Calculated properties

NaBS2 (R-3c, #167) by HSE06 -> calculated band gap Eg 3.40 eV
NaCuS2 (Cccm, #66) by HSE06 -> calculated band gap Eg 1.00 eV
fluorite-type SrCl2 by HSE06 -> calculated band gap Eg 6.67 eV; vs lab value: band gap 7.5 eV
SrMgF4 (Cmc21) by an optimally tuned hybrid with spin-orbit coupling -> calculated band gap Eg 12.47 eV